Task: estimate the PBEsol result for a sheet of InSe.
Answer: ionization energy 6.01 eV

Q: What does r²SCAN give for a sheet of Mo2S2SeTe (remark: doubtful)?
A: The ionization energy is 5.88 eV.

Task: estimate the r²SCAN result for a 2D sheet of ZnCl2 (zinc chloride).
Answer: ionization energy 8.18 eV

Task: estimate the PBEsol result for a 2D sheet of AlSe (aluminum monoselenide) (both in-plane lattice constants changed by -1%).
Answer: ionization energy 5.95 eV

Task: estimate the PBEsol result for a 2D sheet of MoS6W2.
Answer: ionization energy 5.78 eV

Task: estimate the HSE06@PBE result for a 2D sheet of HfO2 (hafnium oxide).
Answer: ionization energy 9.11 eV

Q: What does PBEsol give for a 2D sheet of GeS2Se2Sn?
A: The ionization energy is 6.03 eV.

Q: What does HSEsol give for a 2D sheet of B3GaN2P2 (remark: doubtful)?
A: The ionization energy is 5.82 eV.

Task: estimate the MS2 result for a 2D sheet of BiSbTe3.
Answer: ionization energy 5.19 eV

Q: What does BLYP+U give for a 2D sheet of PuI3 (plutonium triiodide)?
A: The ionization energy is 5.56 eV.

Q: What does PBEsol give for a 2D sheet of ordered SnSe0.75Te0.25 (both in-plane lattice constants changed by +1.5%)?
A: The ionization energy is 4.29 eV.

Task: estimate the N12-SX result for a sheet of Ge2SeTe (+0.75% biaxial strain in its plane) (remark: doubtful: it relaxed to a cell whose proportions differ from the given one's by over 8%).
Answer: ionization energy 4.47 eV